Formula; Space group; Case; lab value; Method; Remark; Specific surface energy [J/m²]
TiCuAl2; Pmn21; (100) facet, thickness t = 4.1 Å; -; PBE; doubtful: it includes the strain energy of another functional's geometry; 1.46
alpha-Ga2O3; R-3c; (0001) surface, 9.0 Å film; -; LDA; doubtful: it includes the strain energy of another functional's geometry; 1.38
Ti2Ag; I4/mmm; (101) facet, thickness t = 11.4 Å; -; MACE-MPA-0 (machine-learned potential); -; 1.66
YTaO4; P21/c; (010) facet, thickness t = 9.9 Å; -; PBEsol; -; 1.05
InGaAl3As5; R3m; (11-20) surface, 8.2 Å film; -; LDA; doubtful: it includes the strain energy of another functional's geometry; 0.77
ThGe2; Cmcm; (001) facet, thickness t = 4.0 Å; -; r2SCAN; -; 1.00
ordered Mg0.2Cd0.8Se; R3m; (11-20) facet, thickness t = 8.7 Å; -; PBEsol+D3; doubtful: it includes the strain energy of another functional's geometry; 0.55
monoclinic LiBO2; -; (010) facet, thickness t = 8.7 Å; -; PBEsol; -; 0.62
Sc2InN3; P-3m1; (10-10) facet, thickness t = 11.1 Å; -; RPBE; doubtful: it includes the strain energy of another functional's geometry; 2.62
NiCo2Ge2; P3m1; (11-20) facet, thickness t = 5.7 Å; -; LDA; -; 1.85
ZrO2; P42/nmc; (100) facet, thickness t = 5.4 Å; ZrO2 (tetragonal, P42/nmc): mean surface energy 0.9 J/m² (powder, nanostructure, surface enthalpy, nanocrystalline, area from XRD crystallite size, oxide melt solution calorimetry); PBE; -; 1.57
Hf4ZnSn; C2/m; (010) facet, thickness t = 7.3 Å; -; PBE; doubtful: it includes the strain energy of another functional's geometry; 1.75
Ga2GeSiO7; Cm; (010) facet, thickness t = 12.2 Å; -; PET-OMAD-S (machine-learned potential); -; 1.31
In2Hf2O7; C2/m; (010) facet, thickness t = 9.0 Å; -; PBEsol; -; 0.89
zinc-blende CdS; -; (110) facet, thickness t = 12.4 Å; -; r2SCAN; doubtful: it includes the strain energy of another functional's geometry; 0.46
PtNi2Si6; P-3m1; (11-20) surface, 5.9 Å film; -; PBE; -; 1.14